{"formula": "Hg3Be5S7Se", "sg": "P3m1", "case": "+0.8% biaxial strain in the (10-10) plane", "xc": "GGA-PBEsol", "remark": "doubtful: the gap is so narrow that the bands may be inverted", "orientationally averaged effective hole mass (harmonic average) [mₑ]": 0.437}
{"formula": "orthorhombic lead tin hafnium oxide Pb₂SnHf₃O₉", "sg": "Cmmm", "xc": "MACE-MPA-0 (machine-learned potential)", "ΔHf [eV per atom]": -2.67}